formula, space group, functional, result
BaAg2Al3, "P6/mmm, hexagonal", r²SCAN+D3(BJ)-ATM, E_form -0.25 eV per atom
MoVCu2Ge4, "P4mm, tetragonal", PBEsol, density 8.379 g/cm³; mean nearest-neighbour (NN) spacing 2.520 Å; unit cell dimension a 3.591 Å; lattice parameter c 8.674 Å; average Mo-site bond length (12 nearest neighbors) 2.793 Å